First-principles data

Q: What does r²SCAN+rVV10 give for Sc-alloyed layered hexagonal GaN (buckling fixed at zero) with an overall Sc cation fraction of 41.7% and doped and undoped layers alternating along the c axis (Ga28Sc20N48 periodic cell, no epitaxial constraint, relaxed lattice)?
A: The volume per cation site is 23.83 Å³ and the c/a ratio is 1.278.

Q: What does optB88-vdW//rev-vdW-DF2 give for SiH(CH3)2(ads) → SiHCH3(ads) + CH3(ads) on Ni(111) (remark: not checked against measurements)?
A: The reaction energy (each species adsorbed separately) is 0.11 eV.

Task: estimate the rev-vdW-DF2 result for CH3C(N)NCH2O_ads on copper (111).
Answer: shortest bond from adsorbate N to surface Cu 1.93 Å, shortest bond from adsorbate O to surface Cu 2.02 Å, C-C bond length within the adsorbate 1.51 Å, longest C-N bond length within the adsorbate 1.46 Å and C-O bond length within the adsorbate 1.42 Å

Q: What does r2SCAN give for an O atom (bonded to 2 Ga and 1 Zn; 2.66 Å from the defect) at interstitial H (charge +1; as a hydroxyl; nearest metals Ga at 2.4 Å, Zn at 2.4 Å, Zn at 2.4 Å, Zn at 2.7 Å and Zn at 2.9 Å) in amorphous Ga-Zn-O with Ga:Zn = 1:2 (remark: such values missed their lab check; a learned potential made the glass; includes a lasting rearrangement of the glass)?
A: The quadrupole coupling C_Q of ¹⁷O is 5.88 MHz and the field-gradient asymmetry η is 0.74.

Task: estimate the rev-vdW-DF2 result for Ru(acac)3 on Ru(10-15) (acac: acetylacetonate) (remark: this method missed its lab check).
Answer: adsorption energy (negative if bound) -5.60 eV and formation energy (against Ru(s), CH4(g), H2O(g) and H2(g)) 11.47 eV

Q: What does HSE06 ΔSCF on r²SCAN geometries give for a B–O defect pair (B_C–O_C) in 4H-carborundum [P63mc, No. 186] (4H polytype, charge +1, on the C site with 4 Si at 1.89 Å and the C site with 4 Si at 1.88 to 1.90 Å, atom: B with 4 Si at 1.85 to 1.95 Å, part of the defect) (remark: such values missed their lab check, which had only other elements)?
A: The core-level B 1s binding-energy shift (relative to B on Si's site at charge -1) is -2.85 eV.

Task: estimate the RPBE result for a single Cu adatom on Pd-substituted Co(0001) (Pd in 1/4 of the top layer) (remark: the added element's arrangement is assumed).
Answer: distance to the nearest Co atom (at its lowest site) 2.44 Å, height above the clean surface's outermost atom (at its lowest site) 1.62 Å, Bader charge (at its lowest site) 0.02 e and magnitude of its Hirshfeld spin moment (at its lowest site) 0.06 μB

Q: What does PBEsol give for Nb3Ga2 [P4/mbm] (r2SCAN structure)?
A: The mean Fermi velocity is 4.79 ×10⁵ m/s.

Task: estimate the optB88-vdW//r²SCAN+rVV10 result for the reaction SiMe3(NHSiMe3) → Si2C5H16N* + CH3* (SiMe3(NHSiMe3) = hexamethyldisilazane) on bare W(110) (1.13 nm² cell) (remark: not checked against measurements).
Answer: reaction energy (from the separated reactants to the adsorbed products, with the surface annealed) -1.63 eV

Task: estimate the ωB97M-V/SMD//B3LYP-D4 result for the aqueous Si(OH)F2-OSiH3 + H2PO4⁻ reaction (Si–O cleavage, SiO2 cluster model) (3 extra explicit H2O, [etchant] = 1 M, associative alternative to the lowest pathway found) (remark: this method missed its lab check).
Answer: Gibbs energy barrier at 25 °C (largest rise from the reactants or any minimum reached first) 41.0 kJ/mol

Task: estimate the ωB97M-V without VV10//ωB97X-D3(BJ) result for gaseous WCl5(OEt) (name: pentachloro(ethoxo)tungsten) (remark: not checked against measurements).
Answer: mean static electronic polarizability 23.7 Å³

Q: What does PBEsol (partly with r²SCAN force constants) + T-matrix and Boltzmann transport give for W replacing Ga (W_Ga) in gallium monophosphide (defects of charge -1 at 1×10²⁰ cm⁻³, 300 K, single-mode relaxation time approximation, no scattering by free electrons or holes) (remark: the same calculation in r2SCAN missed its lab check on dopants that give free carriers; the defect's scattering is probably a little low; from a small supercell, whose images affect the defect strongly)?
A: The phonon frequency (below which 50% of the heat is carried) is 1.4 THz and the phonon mean free path (below which 50% of the heat is carried) is 460 nm.

Q: What does PBEsol give for a (100) superlattice of rutile TiO2 and ZrO2 (3 and 1 cation planes in turn, stress-free, space group P2, the ideal rutile cell's axes, single domain at 0 K and fixed strain) (remark: the same calculation in r2SCAN+rVV10 missed its lab check; the cell is polar, so this may be a frozen ferroelectric's response; undoped rutile TiO2 comes out much too soft)?
A: The mean static permittivity is 71.6, the static permittivity normal to the layers is 71.4, the static permittivity along a is 71.4, the static permittivity along b is 78.2 and the static permittivity along c is 65.2.

Task: estimate the PBEsol + non-self-consistent spin-orbit coupling on rescaled r²SCAN geometries result for a free-standing 0.67 nm thick (100) film of niobium monophosphide [I41md, No. 109] (thickness 4 ML, temperature 300 K, current direction [001]) (remark: not checked against measurements).
Answer: ballistic conductance per width 2.30 G₀/nm, ballistic conductance per cross-sectional area 0.268 ×10¹⁵ S/m², ratio to the bulk's ballistic conductance per area 10.7 and ratio to the bulk's conductivity (at the same constant relaxation time) 9.45

Task: estimate the r²SCAN+rVV10 result for MoOF4 adsorbed on a full inhibitor layer of bis(dimethylamino)dimethylsilane (bound by SiMe2(NMe2)2 + H* → SiC4H12N* + C2H7N; 2.1 per nm²) on amorphous SiO2 with 4.1 OH per 100 Å² of surface (A = 1.45 nm² per cell) (remark: one patch of a glass that a learned potential made; the slab has a lower form).
Answer: shortest distance from the molecule's Mo to an inhibitor's N 2.51 Å, height of the precursor's Mo above the undisturbed layer's top heavy atom 2.2 Å and net Bader charge of the adsorbed molecule -0.14 e

Task: estimate the harmonic transition-state theory on r²SCAN+rVV10//rev-vdW-DF2 result for the reaction Co(PF3)* → Co* + PF3* on Si-terminated CoSi2(111) (remark: the same calculation in rev-vdW-DF2 missed its lab check on barriers; the barrier may be too low, as DFT didn't follow the whole path).
Answer: log10 of the forward rate constant in s⁻¹ (200 °C) -5.9, log10 of the forward rate constant in s⁻¹ (300 °C) -2.6, log10 of the forward rate constant in s⁻¹ (400 °C) -0.2 and log10 of the backward rate constant in s⁻¹ (300 °C, per site at unit coverages) -0.7

Task: estimate the LAK on r²SCAN geometries result for Sb-substituted Si3Ge (P-4m2, 3.12% of Ge atoms replaced, dopant density 3.8×10²⁰ cm⁻³) (periodically doped ordered alloy, neutral impurities, r2SCAN cell parameters from before doping, excluding SOC) (remark: not checked against measurements).
Answer: number of free electrons per dopant 1

Q: What does transition-state theory on r²SCAN+rVV10 give for MoO2Cl2 adsorbed on a full inhibitor layer of HCOOH (bound by HCOOH + NH2* → CHO2* + NH3; 4.3 per nm²), less one molecule per cell, on amorphous Si3N4 with 4.3 NH2 and 4.3 NH per nm² (1.16 nm² cell, gas at 10 Pa) (remark: not checked against measurements; one patch of a glass that a learned potential made; the slab has a lower form; with estimated vibrations)?
A: The log10 of the equilibrium fractional coverage by the intact molecule, ignoring reactions (400 °C) is -4.2.

Q: What does LAK + Landauer transport give for the asymmetric 50.1° grain boundary (2 -3 0)/(-2 8 -7) (Σ39) in CsCl-type RuAl (remark: the same calculation in r2SCAN missed its lab check on pure metals' clean boundaries)?
A: The specific resistance is 1.52 fΩ m², the mean electron reflection probability (incident from the (2 -3 0) grain) is 67.1 %, the mean electron reflection probability (incident from the (-2 8 -7) grain) is 67.4 % and the Landauer conductance per area is 0.4436 ×10¹⁵ S/m².

Task: estimate the LAK on r²SCAN geometries result for an O atom (bonded to 3 In and 1 Ga; 2.54 Å from the defect) at interstitial H (charge -1; as H on metal; nearest metals Ga at 1.6 Å, In at 2.1 Å, Ga at 2.9 Å, Ga at 3.3 Å and Ga at 3.7 Å) in amorphous indium gallium zinc oxide with an atomic ratio of In:Ga:Zn = 2:1:1 (remark: such values missed their lab check; a learned potential made the glass; usually not the lowest form at this charge; includes a lasting rearrangement of the glass).
Answer: quadrupole coupling C_Q of ¹⁷O 3.86 MHz

Task: estimate the r²SCAN+rVV10 result for the reaction Sn (second layer) + Ge (top layer) → Sn (top layer) + Ge (second layer) (direct exchange between the top two layers; the two bonded atoms swap places directly, with no adatom or vacancy to help) on clean 2×1 Si(001) with all top-layer sites occupied by germanium (A = 2.36 nm² per surface cell) (remark: not checked against measurements; a bare dimer is flat rather than buckled in some state).
Answer: activation barrier 1.20 eV, reverse barrier 1.47 eV and overall barrier (largest rise from any state to a later one) 1.20 eV

Q: What does PBE0-D3(BJ) on r²SCAN+rVV10 geometries give for one He atom in Si4O5N2 (amorphous) (most stable site in a single supercell, center 2.82 Å from the nearest unperturbed host atom, shortest guest–host distance d(He–O) = 2.83 Å) (remark: not checked against measurements; a learned potential made the glass)?
A: The solution energy (from the free gas, negative if bound) is -0.03 eV.

Task: estimate the rev-vdW-DF2 result for CHCCHCCF2 adsorbate on the aluminum-terminated (001) face of θ-CuAl2 (remark: this method missed its lab check on binding energies).
Answer: harmonic free energy of adsorption at 10 Pa (200 °C) -2.34 eV, harmonic free energy of adsorption at 10 Pa (300 °C) -2.02 eV and harmonic free energy of adsorption at 10 Pa (400 °C) -1.71 eV

Q: What does RPBE-D3//r²SCAN+rVV10 give for Si(100)-(2×1) with one Cl on each dimer atom and adsorbed F2 (non-dissociative adsorption, θ = 0.85 nm⁻²) (remark: not checked against measurements; at best metastable, as a reacted form is lower in r2SCAN+rVV10)?
A: The adsorption energy (negative if bound) is -0.06 eV.